Computed values

According to r2SCAN+rVV10, the reaction Si-N + HBr → Si-Br + H-N of one molecule with one Si-N bond in non-crystalline SiCN hydrogenated to 39 at.% H (cell formula Si36N22C28H54) (at one 1.77 Å bond picked as typical, with the attacked Si bonded to 1 N and 3 C, and the leaving N to 3 Si at angles of 113° and 119° to the bond, at the transition state) (remark: the glass is a bond-switching model; the highest of 2 saddles) has a distance from the attacked Si to the leaving N of 2.59 Å, a distance from the attacked Si to the molecule's Br of 2.74 Å, a distance from the molecule's Br to the transferred H of 2.09 Å and a distance from the leaving N to the transferred H of 1.04 Å.